The etch step (*O)3Si(OH) + HF(g) → (*O)3SiF + H2O(g) (HF replacing OH, with a neighbouring group of the surface as the proton's relay) on amorphous SiO2 with 4.1 OH per nm² (at a site where one Si atom starts bonded to O at 1.60, O at 1.63, O at 1.64, O at 1.64 Å, 1.45 nm² cell) was studied in RPBE//r2SCAN+rVV10 (remark: not checked against measurements; one patch of a glass that a learned potential made; one site of one small amorphous model; the surface is metastable, as it has a lower form), where its initial-state adsorption energy E$_{ads}$ (negative values indicate binding) equals -0.17 eV, its energy change of reaction, separated reactants to products after desorption equals -0.41 eV, its final-state energy before desorption, relative to the separated reactants equals 0.12 eV and its E$_{des}$(product) equals -0.52 eV.
Within scalar-relativistic r2SCAN, a two-atom system of uncharged Rb and Hf in free space (lowest-energy electronic state found) is found to have an energy difference ΔE between the second-lowest and lowest electronic configurations found at a separation of 1.5 Å of 0.06 eV, an energy difference ΔE between the second-lowest and lowest electronic configurations found at a separation of 1.6 Å of 0.24 eV, an energy difference ΔE between the second-lowest and lowest electronic configurations found at a separation of 1.8 Å of 0.44 eV, an energy difference ΔE between the second-lowest and lowest electronic configurations found at a separation of 2 Å of 0.46 eV, an energy difference ΔE between the second-lowest and lowest electronic configurations found at a separation of 2.2 Å of 0.43 eV and an energy difference ΔE between the second-lowest and lowest electronic configurations found at a separation of 2.4 Å of 0.32 eV.
Within transition-state theory on optB88-vdW//r2SCAN+rVV10, the reaction [C2H5O]* + Ru(EtCp)(dmpd) → dmpd* + [C2H5O]Ru(EtCp) (Ru(EtCp)(dmpd) = (2,4-dimethylpentadienyl)(ethylcyclopentadienyl)ruthenium) at a full inhibitor layer of ethanol (bound by EtOH → C2H5O* + ½ H2; 6.7 per nm²), less one molecule per cell, on bare TiN(100) (1.78 nm² cell, gas at 10 Pa) (remark: not checked against measurements; from a constrained structure, not a true saddle; with estimated vibrations) is found to have a log10 of the rate constant from the adsorbed state in s⁻¹ at 250 °C of -42.3.
V_O in a-Ga-Zn-O (Ga:Zn = 2:1) was studied in DD-PBE0 (remark: a learned potential made the glass; not checked against measurements; in r2SCAN it would probably ionise first at most sites; a larger cell would probably lower r2SCAN's barrier at some sites), where its site-to-site spread (SD) of the lowest single-jump vacancy barrier, q = 0 equals 0.65 eV.
aqueous [Al(C2H6O2)(H2O)5]³⁺ (octahedral, singlet, ligand bound by 1 alcohol OH, protonated at alcohol O and coordinated alcohol O; ligand, in any protonation state: ethylene glycol) was studied in ωB97M-V/SMD//B3LYP-D4 with 12 explicit outer waters, where its Σq_IAO(outer H2O) equals 0.92 e.
the gas-phase reaction GeF4(PMe3) → GeF4 + PMe3 was studied in a collision-limit estimate on PBE0-D3(BJ) (remark: not checked against measurements), where its upper-bound log10 k(p→∞) at 200 °C, with k in s⁻¹ equals 8.4, its upper-bound log10 k(p→∞) at 300 °C, with k in s⁻¹ equals 10.0 and its upper-bound log10 k(p→∞) at 400 °C, with k in s⁻¹ equals 11.2.
An oxygen interstitial in α-Al$_{2}$O$_{3}$ [No. 167] (total magnetic moment 1 μB for q = -1 and 0 μB for q = -2) was studied in DD-r2SCAN (remark: one charge is never the lowest (negative U); from an extrapolated curve; such barriers missed their lab check, and real ones can be far lower), where its E$_{b}$,p (classical, CC diagram, q = -2 before capture) equals 0.50 eV.
A Cl atom (in Cl3Mo; bonded to Mo, and to 3 W of the surface) of the adsorbed product of the step MoCl4* → MoCl3* + Cl* (earlier: MoCl5 dissociates at its bond to Cl) on bare W(110) (coverage 0.88 per nm²) was studied in r2SCAN ΔSCF on r2SCAN+rVV10 geometries (remark: its lab check passed, but had no case like this; the product may have lower forms), where its chlorine 2p3/2 electron binding energy below the Fermi level after calibration against a single experimental peak equals 199.88 eV.
Within DFT (r2SCAN), a Zn atom (bonded to 4 O; 4.00 Å from the defect) at interstitial H (charge -1; as a hydroxyl; nearest metals Ga at 2.3 Å, In at 2.4 Å, In at 2.4 Å, Zn at 2.5 Å and Ga at 2.5 Å) in amorphous In-Ga-Zn oxide (In:Ga:Zn = 2:2:1) (remark: not checked against measurements; a learned potential made the glass; it may ionize in a larger cell; metals trap two of the electrons, and in HSE06 such forms are almost never as stable as charge +1; without the cell's charged background, about 0.2 eV higher per unit of positive charge; with the core hole its sign may differ) is found to have a Zn 1s binding energy shift in the initial-state approximation, relative to the Zn mean in the pristine film of -0.43 eV and a Zn 1s binding energy shift in the initial-state approximation, relative to the same atom without the defect of -0.35 eV.
Within CCSD(T)//ωB97X-D3(BJ), gaseous InMe2(PH3) (name: dimethyl(phosphine)indium) (remark: not checked against measurements) is found to have a vertical IP of 6.13 eV, an AIE of 5.27 eV, an EA_vert of 0.62 eV, an adiabatic electron affinity (optimised anion fragmented but still loosely held together) of 1.21 eV and an anion VDE (anion is a weakly bound complex of fragments) of 1.63 eV.
Hf(OMe)4 adsorbed on bare α-MoO3(010) (coverage 0.77 per nm², intact) was studied in rev-vdW-DF2//r2SCAN+rVV10 (remark: not checked against measurements; counts from the monomer, though the vapour can be largely dimers), where its electronic adsorption energy ΔE$_{ads}$, exothermic negative equals -0.33 eV.
Within DFT (r2SCAN), an O atom (neighbours Ga at 1.89 Å (which has 5 O), In at 2.14 Å (6 O), In at 2.21 Å (6 O), In at 2.37 Å (5 O)) in amorphous indium gallium zinc oxide with an atomic ratio of In:Ga:Zn = 3:1:2 (defect-free quenched configuration #7) (remark: not checked against measurements; a learned potential made the glass) is found to have an O 1s binding energy shift in the initial-state approximation, relative to the O mean in the pristine film of -0.27 eV.
Within ωB97M-V/SMD//B3LYP-D4, the third transition state in the aqueous cleavage of the In-O bond of In(OH)F(H2O)-OIn(OH)2(H2O) (a cluster model of In2O3) by H2O2 (keeping its O-O bond) (3 further explicit waters, etchant at 1 mol/L, a path on which the metal first binds the new group; at this point: In-O breaks and H transfer) is found to have an In-O WBO (bond to leaving group) of 0.08, an IAO-derived charge of the indium center of 1.61 e and a net atomic charge of the leaving O from IAO population analysis of -0.92 e.
Within r2SCAN with semicore states, an O atom (bonded to 2 In and 1 Ga at 1.85 to 2.17 Å) in underdense amorphous InGaZnO$_{4}$ of density 5.24 g/cm³ (defect-free quenched configuration #1) (remark: such values missed their lab check; a learned potential made the glass) is found to have a ¹⁷O quadrupole coupling constant (C_Q) of 3.76 MHz.
The etch step (*Si)SiF3 → *SiF + SiF2(g) (SiF2 leaving; once the site has reacted with 2 F2; Ge in place of one of the site's Si neighbours) on F-terminated Si(100)-(2×1), one F per dimer atom (surface area of 1.18 nm² per cell) was studied in r2SCAN+rVV10 (remark: not checked against measurements), where its surface reaction energy before product desorption equals 2.26 eV.
Within CCSD(T)//ωB97X-D3(BJ), OH⁻ formation from gaseous GeF(OH)$_{2}$ by electron-induced ion-pair dissociation, leaving GeF(OH)⁺ (remark: not checked against measurements) is found to have a thermochemical reaction threshold ΔE(0 K) of 10.85 eV.
A nitrogen vacancy in sinoite (Si$_{2}$N$_{2}$O) (charge +2, spin 1/2, about C1 symmetry, nucleus: Si with 1 O at 1.62 Å and 3 N at 1.71 to 1.75 Å, 2.91 Å from the atom with the most spin) was studied in r2SCAN on HSE06 geometries (remark: this charge is never the stable one), where its site spin magnetisation (Voronoi-cell integration) equals 0.006 electrons.
a slab model of the orthorhombic Pca21 ZrO$_{2}$ (001) surface (free-standing, 6 cation layers) (polar axis [001], 2 HF added to each side of the 27 Å² surface cell, positive and negative refer to the as-cut polarization) was studied in one-shot HSE06 on r2SCAN+rVV10 orbitals and geometries (remark: not checked against measurements; the film left that phase as it relaxed, and what it became depends on the search; sensitive to the arrangement of H; the k-mesh can miss a band edge), where its ionization potential E$_{vac}$ − E$_{VBM}$ at the positively polarized surface equals 7.45 eV, its E$_{vac}$ − E$_{VBM}$ at the negative polar surface equals 7.46 eV, its depth of the conduction band minimum below the vacuum level of the positive polar face equals 1.70 eV, its EA of the negatively polarized surface equals 1.70 eV and its calculated band gap (counting any surface states) equals 5.8 eV.
Within HSE06 on r2SCAN geometries, an O atom (bonded to 4 In at 2.11 to 2.44 Å) in amorphous In$_{2}$O$_{3}$ (defect-free quenched configuration #4) (remark: such values missed their lab check; a learned potential made the glass) is found to have a ¹⁷O quadrupole coupling constant (C_Q) of -3.00 MHz.
Within DFT (r2SCAN), InP (F-43m) with S on 3.7% of the P sites (7.3×10²⁰ cm⁻³) (periodic array of neutral dopants, at the undoped r2SCAN+rVV10 lattice, no spin-orbit coupling) (remark: not checked against measurements; the Fermi level is uncertain; the sampled k-points may miss some valleys) is found to have a Fermi energy measured from the bottom of the conduction band of 1.019 eV.
A Ga atom (bonded to 4 O; to 5 O without the defect; 2.49 Å from the defect) at an O vacancy holding two H (charge +2; as one H on metal and a hydroxyl; the missing O was bonded to 1 In and 2 Ga; nearest metals Ga at 1.8 Å, In at 2.1 Å, Ga at 2.2 Å, In at 3.3 Å and Ga at 3.6 Å) in amorphous indium gallium oxide with an atomic In:Ga ratio of 1:2 was studied in LAK on r2SCAN geometries (remark: such values missed their lab check; a learned potential made the glass; the structure isn't a minimum in HSE06), where its gallium-71 quadrupolar coupling C_Q equals 29.1 MHz.
one Zn atom on suspended graphene with a H-saturated double vacancy, each of its 4 edge atoms bearing one H (at its landing site) was studied in r2SCAN+rVV10 (remark: this method missed its lab check), where its distance from the sheet's mid-plane equals 3.20 Å.
Within r2SCAN+rVV10, the reaction Mo(MeCp)(CO)2(NO) → Mo(MeCp)(CO)(NO)* + CO (Mo(MeCp)(CO)2(NO) = dicarbonyl(methylcyclopentadienyl)(nitrosyl)molybdenum) at a full inhibitor layer of acetylacetone (enol) (bound by Hacac + NH2* → C5H7O2* + NH3; 3.4 per nm²), less one molecule per cell, on a-Si$_{3}$N$_{4}$ with an areal density of 4.3 per nm² for NH$_{2}$ and 4.3 per nm² for NH (A = 1.16 nm² per cell) (remark: not checked against measurements; an unconfirmed saddle; its edge-sharing tetrahedra may be unusually reactive; one patch of a glass that a learned potential made; the slab has a lower form) is found to have an E$_{TS}$ − E(separated reactants) of 1.65 eV, an activation energy E$_{a}$ referenced to the adsorbed state of 2.48 eV and an increase in TS energy caused by the inhibitor, relative to the uninhibited surface, each at its best site of 1.25 eV.
Within r2SCAN+rVV10, a freestanding (100)-oriented nonpolar Pbcn HfO$_{2}$ thin film with a thickness of 6 cation layers (ε$_{∥}$ = +1.5% (biaxial), both faces clean, (hkl) in the 4.9 × 5.7 × 5.2 Å setting) (remark: this method missed its lab check) is found to have an expansion (+) or contraction (−) of the 1–2 cation layer spacing relative to bulk (numbering starts at the outermost layer, both faces averaged) of -0.6 %, an expansion (+) or contraction (−) of the 2–3 cation layer spacing relative to bulk (numbering starts at the outermost layer, both faces averaged) of -0.1 % and an expansion (+) or contraction (−) of the 3–4 cation layer spacing relative to bulk (numbering starts at the outermost layer, both faces averaged) of -0.2 %.